First-principles data

CsKTl2Pb2 (P4mm)
functional: HISS
Voigt–Reuss–Hill shear modulus: 7.78 GPa
isotropic Young's modulus in the Voigt–Reuss–Hill (VRH) scheme: 19.62 GPa
elastic modulus C11: 34.40 GPa
elastic modulus C12: 15.45 GPa
elastic modulus C13: 7.35 GPa
elastic modulus C33: 12.99 GPa

AgTlGeF6 (P312), -4.5% biaxial strain in the (0001) plane, other dimensions held
functional: SevenNet-0 (machine-learned potential)
strain energy per atom: 18.90 meV atom⁻¹
average in-plane normal stress (+ tensile, − compressive): -3.878 GPa

TiCu₂ (P6/mmm)
functional: DFT-PBEsol
bulk modulus B0: 154 GPa

NbZr₂TiN₄ (Pmm2)
functional: SevenNet-l3i5 (machine-learned potential)
Voigt–Reuss–Hill shear modulus: 139.8 GPa
isotropic Young's modulus in the Voigt–Reuss–Hill (VRH) scheme: 356.3 GPa
Poisson's ratio (Voigt–Reuss–Hill average): 0.274
longitudinal sound speed in the polycrystalline material: 7.987 km s⁻¹
shear sound speed (polycrystalline): 4.456 km s⁻¹
θD from elastic constants: 660.6 K

CaHfCu₄Al₂ (P6̄m2)
functional: MACE-MPA-0 (machine-learned potential)
remark: without LO-TO splitting
maximum zone-center phonon frequency (no LO-TO splitting): 302 cm-1

BiInSb₂Te₆ (Imm2)
functional: DFT-r2SCAN
lowest optical phonon frequency at Γ (imaginary shown as negative): 23.17 cm-1

Zn₆Se₅S (P31m)
functional: DFT-PBEsol
direction-averaged optical dielectric constant: 7.044
κl,avg (300 K): 14.25 W/mK
κL perpendicular to c at 300 K: 14.07 W/mK
κph ∥ c at 300 K: 14.62 W/mK
mean phonon thermal conductivity κph at 300 K, excluding phonon-isotope scattering: 14.74 W/mK
directionally averaged long-wavelength refractive index: 2.654

Mo2P3 (P-6m2), +2.25% biaxial strain in the (0001) plane
functional: DFT-HSE06
mean atomic volume: 15.7 Å³ per atom